DFT results

| Formula | Space group | Functional | Remark | Result | lab value |
|---|---|---|---|---|---|
| ZnCoPdO₄ | Imma, #74 | r2SCAN+U | may be too low, without LO-TO splitting | highest phonon frequency 650 cm-1 | - |
| Ti₂Ni₂GaBi | I-42d, #122 | r2SCAN | - | highest phonon frequency 307 cm-1; highest longitudinal phonon frequency at gamma 307 cm-1; mean phonon frequency 192 cm-1; Debye temperature of the mean phonon frequency 369 K; widest phonon gap 9 cm-1; zero point energy 35.8 meV/atom | - |
| MgSeO₄ | Pnma, #62 | r2SCAN | - | highest phonon frequency 991 cm-1; highest longitudinal phonon frequency at gamma 991 cm-1; mean phonon frequency 421 cm-1; Debye temperature of the mean phonon frequency 808 K; widest phonon gap 230 cm-1; zero point energy 78.3 meV/atom | - |
| Y₃ScS₆ | P2₁/m, #11 | r2SCAN | - | highest phonon frequency 383 cm-1; highest longitudinal phonon frequency at gamma 383 cm-1; mean phonon frequency 205 cm-1; Debye temperature of the mean phonon frequency 392 K; widest phonon gap 0 cm-1; zero point energy 38.1 meV/atom | - |
| Co₃FeO₈ | Cc, #9 | r2SCAN+U | may be too low, without LO-TO splitting | highest phonon frequency 683 cm-1 | - |
| MgV₂O₆ | Amm2, #38 | r2SCAN | - | highest phonon frequency 1106 cm-1; highest longitudinal phonon frequency at gamma 1106 cm-1; mean phonon frequency 419 cm-1; Debye temperature of the mean phonon frequency 805 K; widest phonon gap 198 cm-1; zero point energy 78.0 meV/atom | - |
| GaVO4 | C2/m | r2SCAN | - | highest phonon frequency 1058 cm-1; highest longitudinal phonon frequency at gamma 1058 cm-1; mean phonon frequency 405 cm-1; Debye temperature of the mean phonon frequency 777 K; widest phonon gap 0 cm-1; zero point energy 75.3 meV/atom | - |
| Cu₃MnSe₂S₂ | C2, #5 | r2SCAN | - | highest phonon frequency 345 cm-1; mean phonon frequency 171 cm-1; Debye temperature of the mean phonon frequency 328 K; widest phonon gap 36 cm-1; zero point energy 31.8 meV/atom; isochoric specific heat at 298 K 0.398 J/(g K) | - |
| chalcopyrite ZnGeAs₂ | - | r2SCAN | - | highest phonon frequency 283 cm-1; highest longitudinal phonon frequency at gamma 283 cm-1; mean phonon frequency 177 cm-1; Debye temperature of the mean phonon frequency 339 K; widest phonon gap 0 cm-1; zero point energy 32.8 meV/atom | Debye temperature 263 K (from elastic constants) |
| SrAl₂As₂O₇ | R32, #155 | r2SCAN | - | highest phonon frequency 1087 cm-1; highest longitudinal phonon frequency at gamma 1087 cm-1; mean phonon frequency 399 cm-1; Debye temperature of the mean phonon frequency 766 K; widest phonon gap 212 cm-1; zero point energy 74.3 meV/atom | - |
| Ba₂Hf₃O₈ | C2/m, #12 | r2SCAN | - | highest phonon frequency 670 cm-1; mean phonon frequency 311 cm-1; Debye temperature of the mean phonon frequency 596 K; widest phonon gap 10 cm-1; zero point energy 57.8 meV/atom; isochoric specific heat at 298 K 0.278 J/(g K) | - |
| AgTiF6 | P-1 | r2SCAN | - | highest phonon frequency 729 cm-1; highest longitudinal phonon frequency at gamma 729 cm-1; mean phonon frequency 274 cm-1; Debye temperature of the mean phonon frequency 525 K; widest phonon gap 0 cm-1; zero point energy 50.9 meV/atom | - |
| Zr₃Pd₄Bi₄ | I-42m, #121 | r2SCAN | - | highest phonon frequency 202 cm-1; highest longitudinal phonon frequency at gamma 202 cm-1; mean phonon frequency 130 cm-1; Debye temperature of the mean phonon frequency 249 K; widest phonon gap 9 cm-1; zero point energy 24.2 meV/atom | - |
| Ba₃ThSe₇ | Imm2, #44 | r2SCAN+rVV10 | - | highest phonon frequency 279 cm-1; highest longitudinal phonon frequency at gamma 275 cm-1; mean phonon frequency 113 cm-1; Debye temperature of the mean phonon frequency 216 K; widest phonon gap 76 cm-1; zero point energy 21.0 meV/atom | - |
| MgTiIrGa | F-43m | r2SCAN | - | highest phonon frequency 378 cm-1; highest longitudinal phonon frequency at gamma 342 cm-1; mean phonon frequency 206 cm-1; Debye temperature of the mean phonon frequency 395 K; widest phonon gap 18 cm-1; zero point energy 38.3 meV/atom | - |
| PbF2 | Fm-3m | r2SCAN | - | highest phonon frequency 331 cm-1; highest longitudinal phonon frequency at gamma 327 cm-1; mean phonon frequency 150 cm-1; Debye temperature of the mean phonon frequency 289 K; widest phonon gap 48 cm-1; zero point energy 28.0 meV/atom | zone-centre LO phonon 337 cm⁻¹ (β), Debye temperature 218.8 K (fluorite, 298 K, from elastic constants, from room-temperature elastic constants, Hill average, resonance) |
| BaZn₂Si₂O₇ | Cmcm, #63 | r2SCAN | - | highest phonon frequency 1064 cm-1; highest longitudinal phonon frequency at gamma 1064 cm-1; mean phonon frequency 420 cm-1; Debye temperature of the mean phonon frequency 806 K; widest phonon gap 162 cm-1; zero point energy 78.1 meV/atom | - |
| BaCuScSe₃ | Cmcm, #63 | r2SCAN | - | highest phonon frequency 263 cm-1; highest longitudinal phonon frequency at gamma 263 cm-1; mean phonon frequency 134 cm-1; Debye temperature of the mean phonon frequency 256 K; widest phonon gap 0 cm-1; zero point energy 24.8 meV/atom | - |
| AgMo(SO₄)₂ | C2/m, #12 | r2SCAN+U | - | highest phonon frequency 1285 cm-1; highest longitudinal phonon frequency at gamma 1285 cm-1 | - |
| LiCaAlN2 | P21/c | r2SCAN | - | highest phonon frequency 773 cm-1; highest longitudinal phonon frequency at gamma 773 cm-1; mean phonon frequency 418 cm-1; Debye temperature of the mean phonon frequency 802 K; widest phonon gap 0 cm-1; zero point energy 77.7 meV/atom | - |
| CaAl₂As₂ | R-3m, #166 | r2SCAN | - | highest phonon frequency 433 cm-1; mean phonon frequency 205 cm-1; Debye temperature of the mean phonon frequency 393 K; widest phonon gap 85 cm-1; zero point energy 38.1 meV/atom; isochoric specific heat at 298 K 0.466 J/(g K) | - |
| Ga2Al2GeO8 | C2/m | r2SCAN | - | highest phonon frequency 852 cm-1; highest longitudinal phonon frequency at gamma 851 cm-1; mean phonon frequency 447 cm-1; Debye temperature of the mean phonon frequency 858 K; widest phonon gap 0 cm-1; zero point energy 83.1 meV/atom | - |
| Ti₆O | P-31m, #162 | r2SCAN | - | highest phonon frequency 507 cm-1; mean phonon frequency 253 cm-1; Debye temperature of the mean phonon frequency 485 K; widest phonon gap 121 cm-1; zero point energy 47.0 meV/atom; isochoric specific heat at 298 K 0.502 J/(g K) | - |
| LuTa₇O₁₉ | P-6c2, #188 | r2SCAN | - | highest phonon frequency 991 cm-1; mean phonon frequency 376 cm-1; Debye temperature of the mean phonon frequency 721 K; widest phonon gap 25 cm-1; zero point energy 69.9 meV/atom; isochoric specific heat at 298 K 0.288 J/(g K) | - |